Relaxed structures from a DFT study of Si on C's site near the interface of Al2O3 on 4H-SiC(0001)

They can include metastable forms and reference structures, such as a clean host or a free molecule. Learned potentials proposed many of the starting structures, and made any amorphous part.

A periodic cell (Al50C74H4O81Si76, charge -2), relaxed in r2SCAN:
285
Lattice="11.0974 0 0 -0.4268 11.0892 0 0.2194 0.2714 24.2736" pbc="T T T"
Si 4.72 6.133 0.013
C 8.176 0.784 0.142
C 4.262 4.29 0.096
C 6.568 6.65 0.134
C 10.309 3.048 0.249
C 7.306 3.718 0.222
C 3.373 7.523 0.202
C 0.412 8.185 0.202
C 5.58 9.623 0.183
C 0.043 0.06 0.294
C 5.172 1.472 0.328
C 8.66 8.894 0.26
C 2.573 10.457 0.294
C 2.187 2.304 0.371
C 1.277 5.204 0.382
C 9.467 5.949 0.439
Si 6.483 0.239 0.82
Si 8.591 2.503 0.811
Si 5.599 3.232 0.838
Si 6.882 8.361 0.766
Si 0.443 1.808 0.888
Si 7.723 5.437 0.88
Si 1.68 6.987 0.87
Si 3.918 9.184 0.888
Si 0.859 9.866 0.882
Si 8.989 10.657 0.859
Si 3.478 1.056 0.98
Si 2.644 4.025 0.986
Si 9.891 7.675 0.986
Si 10.701 4.713 1.069
Si 4.71 6.207 2.399
C 6.47 0.262 2.743
C 8.594 2.494 2.749
C 6.931 8.46 2.716
C 3.451 1.063 2.831
C 0.467 1.764 2.788
C 5.613 3.181 2.764
C 7.784 5.432 2.794
C 1.663 6.967 2.789
C 9.844 7.692 2.85
C 3.852 9.252 2.775
C 0.897 9.906 2.783
C 9.023 10.655 2.764
C 2.565 3.961 2.851
C 10.721 4.709 2.902
Si 1.743 0.537 3.417
Si 9.86 1.276 3.4
Si 6.891 1.978 3.377
Si 3.902 2.781 3.439
Si 9.012 4.206 3.439
Si 6.118 4.868 3.428
Si 8.132 7.182 3.406
Si 5.206 8.085 3.401
Si 2.17 8.673 3.412
Si 10.284 9.419 3.419
Si 7.329 10.147 3.381
Si 4.321 10.925 3.41
Si 0.891 3.462 3.464
Si 2.881 5.701 3.472
Si 0.01 6.466 3.466
C 1.752 0.536 5.316
C 9.863 1.279 5.31
C 6.878 2.004 5.295
C 3.893 2.766 5.333
C 0.899 3.482 5.35
C 9.003 4.222 5.335
C 6.031 4.958 5.327
C 8.14 7.191 5.314
C 5.172 7.963 5.311
C 2.181 8.667 5.317
C 10.29 9.419 5.316
C 7.308 10.145 5.294
C 4.316 10.898 5.309
C 2.998 5.713 5.36
C 0.036 6.454 5.351
Si 6.454 0.284 5.923
Si 3.462 1.036 5.933
Si 0.472 1.761 5.947
Si 8.575 2.502 5.937
Si 5.609 3.244 5.94
Si 7.727 5.463 5.943
Si 4.739 6.212 5.896
Si 9.849 7.692 5.936
Si 6.873 8.43 5.939
Si 3.889 9.173 5.939
Si 0.902 9.898 5.936
Si 9.007 10.645 5.929
Si 2.603 3.987 5.962
Si 10.712 4.721 5.954
Si 1.741 6.948 5.966
C 6.443 0.281 7.814
C 3.462 1.032 7.823
C 0.479 1.762 7.835
C 8.571 2.505 7.831
C 5.609 3.251 7.829
C 2.613 3.984 7.848
C 10.718 4.723 7.841
C 7.737 5.475 7.828
C 4.746 6.212 7.813
C 1.752 6.943 7.85
C 9.86 7.696 7.819
C 6.873 8.425 7.83
C 3.884 9.167 7.837
C 0.906 9.893 7.827
C 9.006 10.646 7.819
Si 5.175 1.526 8.44
Si 10.283 2.989 8.449
Si 10.721 11.12 8.447
Si 8.139 0.775 8.45
Si 2.191 2.261 8.464
Si 7.311 3.764 8.469
Si 4.327 4.486 8.451
Si 1.33 5.213 8.473
Si 9.44 5.976 8.457
Si 6.455 6.696 8.465
Si 3.465 7.437 8.462
Si 0.47 8.168 8.464
Si 8.577 8.921 8.456
Si 5.594 9.65 8.473
Si 2.607 10.402 8.465
C 8.119 0.77 10.347
C 5.176 1.539 10.312
C 10.273 2.977 10.331
C 9.46 5.992 10.327
C 8.575 8.929 10.335
C 10.728 11.107 10.331
C 2.199 2.268 10.375
C 7.321 3.786 10.386
C 4.329 4.479 10.351
C 1.332 5.196 10.377
C 6.465 6.692 10.356
C 3.458 7.433 10.365
C 0.483 8.155 10.357
C 5.586 9.644 10.381
C 2.61 10.413 10.37
Si 0.475 1.751 10.917
Si 8.555 2.493 10.908
Si 5.619 3.256 10.942
Si 8.998 10.647 10.925
Si 6.405 0.284 10.992
Si 3.489 1.052 10.973
Si 2.626 3.993 10.964
Si 10.694 4.719 10.95
Si 7.789 5.531 11.044
Si 4.763 6.209 10.962
Si 1.752 6.912 10.979
Si 9.861 7.713 10.975
Si 6.875 8.412 11.011
Si 3.878 9.154 10.973
Si 0.907 9.873 10.961
H 0.502 1.703 12.391
O 10.596 4.667 12.533
H 4.73 6.183 12.454
O 6.186 0.338 12.622
O 3.634 1.139 12.646
O 8.437 2.433 12.565
O 5.601 3.182 12.614
O 2.773 4.008 12.644
O 1.835 6.87 12.641
O 9.762 7.89 12.626
O 6.919 8.28 12.61
O 3.759 9.246 12.626
O 0.892 9.677 12.603
O 9.082 10.737 12.558
O 8.016 5.695 12.672
Al 4.259 10.825 13.501
Al 3.988 2.879 13.594
Al 8.132 7.433 13.57
Al 9.363 4.128 13.666
Al 2.024 8.492 13.691
Al 10.197 9.442 13.705
Al 9.582 1.056 13.76
Al 6.911 2.364 13.759
Al 2.567 5.429 13.944
O 10.336 2.636 14.132
O 10.519 11.142 14.403
O 7.973 1.036 14.603
O 5.135 1.924 14.643
O 7.75 3.776 14.579
O 8.722 8.917 14.613
O 2.733 10.163 14.603
O 3.945 4.394 14.739
O 2.893 7.092 14.727
O 2.073 1.73 14.84
O 0.493 8.768 14.781
Al 1.129 11.095 14.892
Al 0.721 2.828 15.048
O 1.27 4.574 14.952
O 9.776 5.252 15.035
O 5.183 10.438 15.126
O 7.632 6.823 15.22
Al 7.929 5.142 15.727
Al 6.695 11.189 15.776
Al 0.141 5.516 15.979
Al 3.86 9.611 16.079
Al 8.185 8.406 16.231
Al 4.749 1.399 16.275
Al 4.46 4.419 16.432
Al 2.866 7.174 16.492
O 10.995 2.393 16.615
O 0.99 6.907 16.619
Al 0.401 8.637 16.616
O 0.627 10.717 16.622
O 6.258 4.369 16.72
O 4.555 8.008 16.794
O 2.331 8.893 16.844
O 6.415 1.393 16.884
O 7.413 10.047 16.877
O 3.495 11.122 17.019
O 4.05 2.799 17.136
O 9.75 8.525 17.132
O 3.245 5.536 17.247
O 8.897 5.063 17.288
Al 0.268 0.977 17.602
O 0.356 4.711 17.618
Al 6.872 2.953 17.703
Al 10.054 3.576 17.731
O 7.354 7.494 17.661
Al 1.945 10.437 17.88
O 8.559 2.621 18.063
Al 5.66 7.746 18.199
O 1.893 1.098 18.395
Al 1.885 5.183 18.416
Al 8.621 6.454 18.362
O 9.692 11.221 18.549
Al 3.299 2.149 18.599
O 0.612 9.081 18.628
Al 7.138 10.315 18.658
O 5.559 9.502 18.826
Al 9.91 9.069 18.985
O 10.68 2.583 19.173
O 2.369 3.569 19.212
O 6.175 3.444 19.334
O 5.46 6.395 19.288
O 2.761 9.95 19.348
O 4.635 1.206 19.422
Al 9.167 1.455 19.39
O 9.813 7.235 19.389
O 7.396 0.816 19.52
O 8.182 9.302 19.586
Al 4.358 10.496 19.629
O 8.172 5.441 19.735
O 1.633 6.443 19.653
Al 1.817 8.371 19.844
Al 6.459 5.14 19.91
Al 1.008 2.832 20.126
Al 5.928 2.06 20.453
O 3.366 8.063 20.704
Al 9.396 6.279 20.912
O 10.147 9.689 20.946
O 1.515 1.347 21.031
O 9.661 1.212 21.188
O 0.614 4.157 21.188
Al 1.428 5.795 21.407
Al 8.45 9.161 21.395
O 4.492 10.471 21.41
O 1.312 9.208 21.462
Al 10.735 11.318 21.473
O 4.381 2.536 21.566
O 8.214 7.379 21.63
O 6.504 5.093 21.713
O 3.209 5.431 21.651
O 11.005 6.878 21.703
O 7.21 2.338 21.792
O 5.774 8.173 21.784
Al 4.203 7.031 21.867
Al 2.982 9.47 21.935
O 9.253 4.691 22.035
O 7.314 10.462 21.955
Al 2.972 1.442 22.122
Al 8.316 1.001 22.392
Al 7.65 3.982 22.515
Al 6.721 6.83 22.452
Al -0.028 8.547 22.505
Al 5.779 9.775 22.472
Al 3.876 4.038 22.564
Al 10.813 4.173 22.759
O 2.729 10.989 23.044
O 0.333 0.308 23.138
O 3.29 8.174 23.076
O 9.327 9.099 23.112
O 2.525 2.794 23.16
O 1.128 5.266 23.241
H 5.366 1.744 23.507
H 9.738 6.275 23.626

A periodic cell (Al50C74H4O81Si76), relaxed in r2SCAN:
285
Lattice="11.0974 0 0 -0.4268 11.0892 0 0.2194 0.2714 24.2736" pbc="T T T"
C 8.173 0.771 0.12
C 4.273 4.352 0.072
C 6.536 6.636 0.137
C 3.405 7.491 0.148
C 10.322 3.055 0.22
C 7.313 3.716 0.209
C 0.428 8.182 0.204
C 8.676 8.891 0.25
C 5.582 9.598 0.166
C 0.054 0.065 0.283
C 5.172 1.477 0.308
C 2.58 10.446 0.267
C 2.204 2.308 0.362
C 1.292 5.207 0.373
C 9.468 5.952 0.426
Si 4.725 6.15 0.422
Si 6.482 0.232 0.803
Si 8.604 2.493 0.793
Si 5.608 3.23 0.823
Si 6.892 8.376 0.771
Si 0.452 1.812 0.881
Si 7.737 5.419 0.888
Si 1.696 6.986 0.856
Si 3.917 9.171 0.872
Si 0.867 9.87 0.879
Si 8.999 10.659 0.85
Si 3.484 1.046 0.97
Si 2.64 4.027 0.984
Si 9.905 7.676 0.989
Si 10.708 4.712 1.056
Si 4.725 6.211 2.616
C 6.473 0.254 2.725
C 8.602 2.491 2.73
C 5.617 3.177 2.746
C 6.946 8.461 2.707
C 3.455 1.062 2.819
C 0.474 1.765 2.777
C 2.574 3.957 2.842
C 7.798 5.43 2.787
C 1.67 6.968 2.776
C 9.849 7.693 2.844
C 3.855 9.252 2.76
C 0.906 9.905 2.775
C 9.034 10.657 2.752
C 10.734 4.71 2.887
Si 1.748 0.536 3.417
Si 9.869 1.276 3.397
Si 6.9 1.967 3.365
Si 3.907 2.774 3.442
Si 9.031 4.2 3.436
Si 8.145 7.183 3.416
Si 5.23 8.151 3.435
Si 2.174 8.675 3.417
Si 10.292 9.422 3.42
Si 7.345 10.155 3.377
Si 4.322 10.928 3.406
Si 0.894 3.455 3.462
Si 6.17 4.822 3.464
Si 2.825 5.684 3.506
Si 0.012 6.469 3.464
C 1.756 0.536 5.311
C 9.868 1.279 5.302
C 6.882 2.003 5.282
C 3.899 2.765 5.33
C 0.906 3.483 5.343
C 9.01 4.222 5.327
C 6.043 4.951 5.341
C 0.042 6.455 5.345
C 8.145 7.19 5.314
C 5.18 7.971 5.324
C 2.186 8.667 5.317
C 10.295 9.419 5.312
C 7.314 10.145 5.286
C 4.319 10.897 5.302
C 2.999 5.712 5.372
Si 6.458 0.283 5.922
Si 3.464 1.034 5.936
Si 0.476 1.76 5.949
Si 8.58 2.5 5.936
Si 4.746 6.213 5.912
Si 9.856 7.694 5.942
Si 0.906 9.9 5.941
Si 9.012 10.647 5.931
Si 5.614 3.236 5.951
Si 2.607 3.981 5.973
Si 10.719 4.721 5.957
Si 7.74 5.463 5.956
Si 1.742 6.953 5.979
Si 6.884 8.433 5.951
Si 3.889 9.178 5.952
C 6.445 0.282 7.811
C 3.463 1.032 7.822
C 0.481 1.763 7.833
C 8.573 2.505 7.827
C 5.612 3.249 7.832
C 2.614 3.983 7.85
C 10.72 4.724 7.84
C 7.743 5.475 7.832
C 4.749 6.213 7.816
C 9.864 7.697 7.821
C 6.877 8.427 7.834
C 3.885 9.169 7.842
C 0.907 9.895 7.828
C 9.007 10.647 7.817
C 1.753 6.944 7.855
Si 5.176 1.524 8.445
Si 8.14 0.777 8.452
Si 2.191 2.26 8.469
Si 10.284 2.99 8.452
Si 7.315 3.764 8.473
Si 4.329 4.485 8.455
Si 1.33 5.213 8.478
Si 9.444 5.977 8.465
Si 6.46 6.697 8.472
Si 3.466 7.439 8.469
Si 0.471 8.171 8.473
Si 8.58 8.922 8.462
Si 5.596 9.652 8.478
Si 2.607 10.404 8.472
Si 10.722 11.122 8.45
C 8.117 0.773 10.348
C 5.175 1.54 10.315
C 10.271 2.979 10.335
C 9.46 5.994 10.334
C 8.574 8.93 10.338
C 10.725 11.109 10.334
C 2.197 2.269 10.377
C 7.322 3.787 10.387
C 4.328 4.48 10.351
C 1.33 5.197 10.379
C 6.466 6.692 10.361
C 3.457 7.433 10.369
C 0.481 8.158 10.366
C 5.584 9.645 10.384
C 2.607 10.415 10.376
Si 0.473 1.753 10.922
Si 8.553 2.494 10.912
Si 5.62 3.258 10.939
Si 8.995 10.649 10.926
Si 6.404 0.285 10.997
Si 3.487 1.056 10.978
Si 2.624 3.994 10.963
Si 10.694 4.721 10.958
Si 4.763 6.209 10.967
Si 1.751 6.912 10.982
Si 9.858 7.715 10.982
Si 6.873 8.413 11.015
Si 3.876 9.155 10.976
Si 0.904 9.877 10.969
Si 7.789 5.53 11.05
H 0.499 1.705 12.396
O 10.596 4.671 12.541
H 4.727 6.181 12.459
O 6.18 0.338 12.627
O 8.429 2.438 12.572
O 5.604 3.192 12.611
O 2.77 4.013 12.644
O 1.832 6.867 12.646
O 9.749 7.894 12.635
O 6.909 8.276 12.614
O 3.75 9.247 12.63
O 0.884 9.687 12.615
O 9.07 10.737 12.559
O 3.631 1.146 12.654
O 8.017 5.687 12.684
Al 4.248 10.823 13.489
Al 4.002 2.904 13.58
Al 8.121 7.433 13.572
Al 9.348 4.138 13.663
Al 2.005 8.492 13.69
Al 10.169 9.447 13.705
Al 9.565 1.065 13.756
Al 6.903 2.372 13.765
Al 2.551 5.44 13.933
O 10.32 2.645 14.138
O 10.491 11.143 14.411
O 7.962 1.04 14.614
O 5.139 1.957 14.649
O 7.736 3.78 14.601
O 8.696 8.924 14.623
O 2.712 10.158 14.61
O 3.933 4.411 14.734
O 2.876 7.103 14.737
O 0.466 8.756 14.786
O 2.044 1.722 14.869
Al 1.106 11.094 14.868
Al 0.703 2.835 15.05
O 1.262 4.58 14.963
O 9.758 5.264 15.046
O 5.155 10.459 15.137
O 7.61 6.835 15.243
Al 7.93 5.152 15.731
Al 6.683 11.187 15.777
Al 0.131 5.52 15.979
Al 3.826 9.625 16.072
Al 8.14 8.398 16.223
Al 4.739 1.398 16.259
Al 4.441 4.42 16.419
Al 2.843 7.179 16.495
O 10.954 2.414 16.625
O 0.979 6.906 16.645
Al 0.372 8.633 16.61
O 0.592 10.704 16.607
O 6.233 4.404 16.758
O 4.536 8.011 16.818
O 6.399 1.389 16.897
O 2.319 8.901 16.867
O 7.366 10.025 16.896
O 3.473 11.135 17.026
O 4.053 2.801 17.135
O 9.698 8.473 17.147
O 8.884 5.077 17.308
O 3.254 5.553 17.272
Al 0.228 0.966 17.549
O 0.337 4.721 17.633
Al 6.846 2.96 17.685
Al 10.028 3.588 17.743
O 7.291 7.456 17.715
Al 1.916 10.476 17.854
O 8.524 2.635 18.074
Al 5.627 7.787 18.202
Al 8.651 6.492 18.348
O 1.839 1.141 18.359
Al 1.868 5.191 18.407
O 9.654 11.243 18.531
Al 3.278 2.145 18.578
O 0.574 9.087 18.595
Al 7.114 10.329 18.674
O 5.536 9.497 18.869
Al 9.893 9.094 18.97
O 10.619 2.638 19.228
O 2.375 3.583 19.204
O 4.61 1.201 19.439
Al 9.144 1.478 19.392
O 6.162 3.464 19.351
O 9.838 7.249 19.404
O 2.657 10.067 19.377
O 7.363 0.825 19.549
O 5.368 6.463 19.507
O 8.179 9.315 19.595
Al 4.297 10.485 19.644
O 8.149 5.508 19.747
O 1.679 6.452 19.678
Al 1.769 8.425 19.799
Al 6.486 5.119 19.927
Al 1.003 2.849 20.098
Al 5.925 2.038 20.434
O 3.402 8.163 20.51
Al 9.447 6.287 20.9
O 10.197 9.722 20.922
O 1.496 1.367 21.018
Al 4.403 6.907 21.03
O 9.607 1.176 21.197
O 0.674 4.186 21.182
Al 1.496 5.821 21.424
Al 8.522 9.204 21.389
O 4.521 10.35 21.411
Al 11.142 0.273 21.476
O 1.348 9.073 21.477
O 4.39 2.528 21.57
O 3.412 5.477 21.58
O 8.29 7.419 21.64
O 11.018 6.839 21.735
O 7.191 2.339 21.79
O 6.466 5.15 21.759
O 5.698 7.874 21.864
O 9.249 4.694 22.013
Al 3.005 9.38 21.959
O 7.267 10.363 21.958
Al 2.955 1.427 22.107
Al 8.253 0.947 22.379
Al 7.655 3.958 22.514
Al 6.92 6.795 22.5
Al 0.001 8.515 22.529
Al 5.748 9.604 22.47
Al 3.896 4.021 22.555
Al 10.843 4.198 22.733
O 3.399 8.077 23.031
O 2.738 10.958 23.011
O 0.387 0.33 23.13
O 9.368 9.132 23.104
O 2.557 2.795 23.153
O 1.233 5.249 23.216
H 5.361 1.736 23.487
H 9.748 6.278 23.613

A periodic cell (Al50C74H4O81Si76, charge +1, net moment 1 μB), relaxed in r2SCAN:
285
Lattice="11.0974 0 0 -0.4268 11.0892 0 0.2194 0.2714 24.2736" pbc="T T T"
C 8.171 0.772 0.117
C 4.266 4.353 0.067
C 6.531 6.64 0.132
C 3.397 7.502 0.146
C 10.319 3.054 0.216
C 7.309 3.718 0.203
C 0.425 8.181 0.2
C 8.673 8.892 0.249
C 5.581 9.601 0.164
C 0.053 0.062 0.279
C 5.169 1.479 0.306
C 2.578 10.448 0.26
C 2.201 2.307 0.357
C 1.286 5.205 0.367
C 9.461 5.953 0.425
Si 4.724 6.146 0.404
Si 6.482 0.235 0.795
Si 8.601 2.494 0.783
Si 5.605 3.234 0.807
Si 1.69 6.984 0.843
Si 6.891 8.381 0.765
Si 8.997 10.661 0.847
Si 0.449 1.81 0.876
Si 7.729 5.42 0.874
Si 3.918 9.178 0.867
Si 0.867 9.867 0.874
Si 3.481 1.046 0.966
Si 2.633 4.024 0.977
Si 10.701 4.709 1.046
Si 9.904 7.676 0.982
Si 4.707 6.23 2.6
C 6.467 0.265 2.722
C 8.594 2.498 2.727
C 5.596 3.203 2.74
C 6.954 8.471 2.706
C 3.454 1.051 2.816
C 0.47 1.763 2.774
C 2.562 3.948 2.839
C 7.766 5.447 2.781
C 1.698 6.961 2.769
C 9.861 7.694 2.841
C 3.862 9.237 2.759
C 0.91 9.901 2.772
C 9.035 10.661 2.75
C 10.722 4.714 2.882
Si 1.745 0.532 3.42
Si 9.867 1.278 3.399
Si 6.901 1.973 3.371
Si 3.894 2.762 3.448
Si 9.021 4.199 3.44
Si 8.154 7.194 3.423
Si 2.18 8.673 3.423
Si 10.297 9.424 3.422
Si 7.351 10.167 3.381
Si 4.326 10.925 3.411
Si 0.88 3.448 3.465
Si 6.178 4.805 3.494
Si 2.82 5.65 3.528
Si 0.018 6.462 3.467
Si 5.257 8.158 3.453
C 1.753 0.537 5.311
C 9.864 1.284 5.301
C 6.877 2.009 5.28
C 3.893 2.763 5.331
C 0.901 3.484 5.343
C 9.004 4.227 5.325
C 6.037 4.955 5.339
C 0.044 6.456 5.343
C 8.147 7.195 5.315
C 5.183 7.971 5.328
C 2.187 8.666 5.317
C 10.294 9.422 5.311
C 7.312 10.149 5.285
C 4.318 10.897 5.302
C 2.998 5.708 5.377
Si 6.454 0.285 5.928
Si 3.458 1.031 5.943
Si 8.576 2.503 5.943
Si 4.739 6.221 5.93
Si 9.859 7.7 5.947
Si 0.904 9.902 5.947
Si 9.012 10.65 5.936
Si 0.472 1.76 5.955
Si 5.603 3.232 5.96
Si 2.6 3.976 5.985
Si 10.716 4.724 5.963
Si 7.742 5.474 5.964
Si 1.74 6.957 5.987
Si 6.887 8.44 5.961
Si 3.885 9.181 5.96
C 6.444 0.285 7.811
C 3.461 1.032 7.823
C 0.478 1.764 7.834
C 8.57 2.509 7.827
C 5.608 3.253 7.832
C 10.717 4.725 7.84
C 7.739 5.478 7.832
C 4.747 6.214 7.819
C 9.863 7.699 7.821
C 6.877 8.43 7.836
C 3.884 9.17 7.843
C 0.906 9.895 7.829
C 9.006 10.65 7.817
C 2.611 3.983 7.853
C 1.752 6.945 7.856
Si 8.139 0.779 8.457
Si 5.173 1.524 8.45
Si 2.188 2.26 8.476
Si 10.282 2.991 8.457
Si 7.312 3.766 8.479
Si 4.325 4.486 8.464
Si 1.327 5.214 8.484
Si 9.443 5.98 8.469
Si 6.458 6.701 8.479
Si 3.463 7.442 8.478
Si 0.469 8.173 8.478
Si 8.58 8.926 8.467
Si 5.595 9.655 8.484
Si 2.605 10.405 8.478
Si 10.721 11.123 8.456
C 8.117 0.775 10.349
C 5.173 1.542 10.316
C 10.27 2.98 10.335
C 9.457 5.996 10.334
C 8.573 8.932 10.339
C 10.725 11.11 10.335
C 2.196 2.269 10.379
C 7.319 3.79 10.387
C 4.326 4.482 10.353
C 1.328 5.198 10.38
C 6.463 6.695 10.362
C 3.455 7.435 10.371
C 0.48 8.159 10.366
C 5.583 9.648 10.383
C 2.607 10.416 10.376
Si 0.472 1.754 10.926
Si 8.551 2.497 10.916
Si 5.618 3.26 10.944
Si 8.995 10.651 10.93
Si 6.404 0.287 11
Si 3.486 1.056 10.982
Si 2.622 3.995 10.968
Si 10.691 4.722 10.961
Si 4.762 6.211 10.973
Si 1.749 6.913 10.986
Si 9.857 7.717 10.986
Si 6.872 8.417 11.018
Si 3.875 9.157 10.98
Si 0.904 9.878 10.973
Si 7.786 5.534 11.055
H 0.499 1.707 12.4
O 10.591 4.672 12.543
H 4.728 6.184 12.463
O 6.18 0.338 12.627
O 8.428 2.443 12.573
O 5.601 3.193 12.612
O 2.768 4.012 12.645
O 1.831 6.867 12.647
O 9.749 7.895 12.636
O 6.907 8.281 12.615
O 3.752 9.248 12.631
O 0.886 9.685 12.616
O 9.071 10.74 12.561
O 3.63 1.144 12.655
O 8.01 5.695 12.684
Al 4.25 10.824 13.493
Al 3.998 2.9 13.587
Al 8.118 7.436 13.575
Al 9.352 4.131 13.671
Al 2.005 8.489 13.695
Al 10.174 9.444 13.71
Al 9.569 1.061 13.764
Al 6.903 2.373 13.769
Al 2.553 5.438 13.938
O 10.325 2.641 14.138
O 10.498 11.141 14.411
O 7.964 1.04 14.614
O 5.142 1.954 14.648
O 7.737 3.78 14.602
O 8.696 8.926 14.622
O 2.713 10.157 14.612
O 3.934 4.41 14.733
O 2.878 7.102 14.737
O 0.467 8.747 14.786
O 2.052 1.727 14.866
Al 1.113 11.1 14.869
O 1.263 4.58 14.963
O 9.758 5.263 15.049
Al 0.708 2.835 15.052
O 5.156 10.461 15.14
O 7.612 6.837 15.245
Al 7.93 5.153 15.731
Al 6.687 11.185 15.777
Al 0.132 5.52 15.978
Al 3.828 9.624 16.073
Al 8.144 8.397 16.221
Al 4.744 1.392 16.258
Al 4.445 4.419 16.417
Al 2.849 7.178 16.494
O 10.958 2.409 16.625
Al 0.378 8.629 16.608
O 0.6 10.703 16.607
O 0.986 6.902 16.651
O 6.236 4.405 16.756
O 4.54 8.011 16.813
O 6.403 1.385 16.898
O 2.323 8.899 16.872
O 7.371 10.024 16.897
O 3.477 11.133 17.034
O 4.058 2.798 17.131
O 9.703 8.47 17.145
O 8.882 5.071 17.311
O 3.26 5.552 17.271
Al 0.232 0.962 17.547
O 0.336 4.718 17.631
Al 6.852 2.959 17.675
Al 10.03 3.584 17.739
O 7.3 7.457 17.717
Al 1.919 10.474 17.857
O 8.527 2.626 18.07
Al 5.634 7.787 18.191
Al 8.658 6.49 18.345
O 1.84 1.141 18.365
Al 1.869 5.191 18.397
O 9.664 11.237 18.538
Al 3.281 2.146 18.571
O 0.576 9.088 18.598
Al 7.116 10.327 18.672
O 5.54 9.493 18.87
Al 9.895 9.092 18.958
O 10.618 2.637 19.23
O 2.38 3.584 19.2
O 6.171 3.459 19.346
O 4.612 1.202 19.439
Al 9.149 1.476 19.388
O 9.84 7.252 19.404
O 2.66 10.064 19.383
O 5.375 6.457 19.495
O 7.365 0.823 19.556
O 8.187 9.321 19.597
Al 4.301 10.488 19.633
O 8.156 5.508 19.75
O 1.68 6.45 19.674
Al 1.772 8.419 19.792
Al 6.493 5.113 19.914
Al 1.009 2.843 20.086
Al 5.935 2.032 20.422
O 3.403 8.155 20.512
Al 9.449 6.288 20.895
O 10.205 9.712 20.943
O 1.498 1.365 21.019
Al 4.409 6.894 21.003
O 9.609 1.172 21.198
O 0.681 4.18 21.178
Al 1.495 5.819 21.413
Al 8.522 9.204 21.385
O 4.521 10.351 21.405
Al 11.146 0.273 21.473
O 1.355 9.064 21.476
O 4.394 2.527 21.57
O 3.413 5.479 21.579
O 8.293 7.419 21.644
O 11.017 6.834 21.737
O 7.191 2.336 21.791
O 6.465 5.148 21.754
O 5.69 7.867 21.862
Al 3.012 9.377 21.943
O 9.25 4.691 22.015
O 7.267 10.359 21.962
Al 2.961 1.423 22.097
Al 8.252 0.944 22.37
Al 3.894 4.018 22.541
Al 7.656 3.955 22.501
Al 6.918 6.792 22.486
Al -0.006 8.522 22.508
Al 5.746 9.601 22.459
Al 10.844 4.189 22.72
O 3.405 8.091 23.041
O 2.744 10.955 23.012
O 0.39 0.326 23.13
O 9.362 9.132 23.111
O 2.56 2.788 23.152
O 1.233 5.241 23.215
H 5.356 1.74 23.485
H 9.74 6.277 23.611
